Calculated properties

Crystal & Case & Method & Remark & Result \\
\hline
Ta(OEt)5 adsorbed on α-cristobalite SiO2(101) with 4.9 single silanols per nm² & undissociated, 0.61 molecules/nm² & r2SCAN+rVV10 & this method missed its lab check; counts from the monomer, though the vapour can be largely dimers & adsorption energy, negative when adsorption is favourable -1.61 eV \\
bis(1-dimethylamino-2-methyl-2-propoxo)germanium adsorbed on hydroxylated α-Al2O3(0001), with 15.3 bridging OH per nm² & coverage 0.73 per nm², intact & ωB97M-V//r2SCAN+rVV10 & not checked against measurements & adsorption energy, negative when adsorption is favourable -1.38 eV \\
GaMe3 adsorbed on bare monoclinic HfO2(-111) & coverage 0.76 per nm², intact & RPA@PBEsol//r2SCAN+rVV10 & not checked against measurements & adsorption energy, negative when adsorption is favourable -1.35 eV \\
AlF adsorbed on the Mo(111) surface & - & optB88-vdW//rev-vdW-DF2 & the same calculation in rev-vdW-DF2 missed its lab check & surface binding energy of the adsorbate, E$_b$ (negative if bound) -2.98 eV; formation energy (reference species: Al(s), HF(g), H$_2$(g)) -3.13 eV \\
AlCl3 adsorbed on β-Si3N4(0001) with 6.0 OH and 6.0 NH per nm² & coverage 0.67 per nm², intact & RPBE-D3//r2SCAN+rVV10 & not checked against measurements; counts from the monomer, though the vapour can be largely dimers; the surface is metastable, as it has a lower form; a bond of the surface opens & adsorption energy, negative when adsorption is favourable -1.89 eV \\
H$_2$ on an otherwise clean W(110) surface & undissociated, 0.88 molecules/nm² & vdW-DF2 & the same calculation in r2SCAN+rVV10 missed its lab check; partly dissociated, with a bond stretched by over 18%; at best metastable, as a reacted form is lower in r2SCAN+rVV10 & adsorption energy, negative when adsorption is favourable -0.11 eV \\
AlMe3 adsorbed on Si(100)-(2×1), with one OH and one H on each dimer, and every OH on the same side of the row & undissociated, 0.85 molecules/nm² & rev-vdW-DF2//r2SCAN+rVV10 & not checked against measurements; counts from the monomer, though the vapour can be largely dimers; at best metastable, as a reacted form is lower in r2SCAN+rVV10 & adsorption energy, negative when adsorption is favourable -1.15 eV \\
Rh(Me-amd)(CO)2 adsorbed on Rh(111) & Me-amd: N,N'-dimethylacetamidinate & r2SCAN+rVV10//rev-vdW-DF2 & the same calculation in rev-vdW-DF2 missed its lab check; the slab's lower magnetic state isn't used & surface binding energy of the adsorbate, E$_b$ (negative if bound) -4.22 eV; formation energy relative to Rh(s), CH$_4$(g), NH$_3$(g), H$_2$O(g) and H$_2$(g) 6.16 eV \\
SiBr3I adsorbed on Si-terminated tetragonal WSi2(112) & - & optB88-vdW//rev-vdW-DF2 & the same calculation in rev-vdW-DF2 missed its lab check; an adsorbate has partly split & surface binding energy of the adsorbate, E$_b$ (negative if bound) -1.21 eV; reaction energy of formation from gaseous HBr, SiH$_4$, HI and H$_2$ -4.20 eV \\
Ir(acac)3 adsorbed on bare Ir(111) & undissociated, 0.63 molecules/nm² & r2SCAN+rVV10 & this method missed its lab check & adsorption energy, negative when adsorption is favourable -2.62 eV \\
HNMe2 adsorbed on bare anatase TiO2(101) & undissociated, 0.86 molecules/nm² & RPA@PBEsol//r2SCAN+rVV10 & - & adsorption energy, negative when adsorption is favourable -1.40 eV \\
H$_2$ on a (2×2)-O overlayer at hcp hollows on Ru(0001), θ_O = 1/4 ML & undissociated, 0.99 molecules/nm² & RPBE & not checked against measurements; partly dissociated, with a bond stretched by over 18% & adsorption energy, negative when adsorption is favourable -0.29 eV \\